an As dangling bond (backed by one As, one Ga and one In) with Se in place of the As near the interface of Al2O3 on As-terminated In0.5Ga0.5As(001), 0.9 Å into the In0.5Ga0.5As from interface 1, the upper As-terminated (001) face of In0.5Ga0.5As against Al2O3
functional: TASK
remark: one site in one model; includes a wider rearrangement of the stack; the same calculation in HSE06 missed its lab check
energy of the 0/-2 transition level relative to the valence-band edge of In0.5Ga0.5As: 0.23 eV